First-principles data

ReWS2Se2 (Pm) by LDA (remark: doubtful: it includes the strain energy of another functional's geometry) => WSSe–ReSSe mixing energy (R3m endmembers as reference) -1.531 meV per atom